{"compound": "In5AlN6", "space_group": "R3", "system": "-1.2% biaxial strain in the (0001) plane", "method": "GFN1-xTB (tight binding)", "volume [Å³ per atom]": 16.3}